Computed values

[GFN1-xTB (tight binding)] TaWMo2Se8 [Pmm2, orthorhombic], +3% biaxial strain in the (010) plane, other dimensions held: DOS within ~0.4 eV of EF = 0.311 states/eV per atom, strain energy = 18.13 meV/atom, avg. in-plane stress (+ = tension) = 4.733 GPa
[GFN1-xTB (tight binding)] TaW3S7Se [P3m1, trigonal], -3% biaxial strain in the (0001) plane: DOS within ~0.4 eV of EF = 0.253 states/eV per atom, strain energy = 23.09 meV/atom, avg. in-plane stress (+ = tension) = -7.587 GPa
[SCAN] TaNb3N4 [C2], C2 order with 38% unlike pairs: DOS within ~0.4 eV of EF = 0.091 states/eV per atom
[PW91] Hf2WTiO8 [Pm, monoclinic], -1.6% biaxial strain in the (001) plane: DOS within ~0.4 eV of EF = 0.342 states/eV per atom, spin polarization near the Fermi level = 19.95 %, largest local spin magnetic moment μ_spin = 0.238 μB
[PBE+D3(BJ)] W2Mo2Se3Te5 [Pm, monoclinic], +1.5% uniaxial strain along [010]: DOS within ~0.4 eV of EF = 0.333 states/eV per atom, strain energy = 1.382 meV/atom, uniaxial stress (tension positive) = 1.513 GPa
[r²SCAN] HfTiSe4 [Pmmn], at 5 GPa: DOS within ~0.4 eV of EF = 0.171 states/eV per atom
[DFT-LDA] TaAl5 [R-3c, rhombohedral], +2.25% uniaxial strain along [0001], other dimensions held: DOS within ~0.4 eV of EF = 0.297 states/eV per atom, uniaxial stress (tension positive) = 5.822 GPa
[DFT-LDA] HfZr5N6 [P-6m2, hexagonal], +2% biaxial strain in the (10-10) plane: DOS within ~0.4 eV of EF = 0.305 states/eV per atom
[DFT-LDA] InVTe4 [P2_1/m, monoclinic], spins ferromagnetic: DOS within ~0.4 eV of EF = 0.669 states/eV per atom, spin polarization near the Fermi level = 20.77 %, largest local spin magnetic moment μ_spin = 1.267 μB
[GGA-PBEsol] InGaTeSe [P2/m]: DOS within ~0.4 eV of EF = 0.373 states/eV per atom
[GGA-PBE] LiSr2Ge3 [Pnnm, orthorhombic]: DOS within ~0.4 eV of EF = 0.239 states/eV per atom
[GGA-PBEsol] ordered NiGe0.5Si0.5 [P2_1/m, monoclinic]: DOS within ~0.4 eV of EF = 0.285 states/eV per atom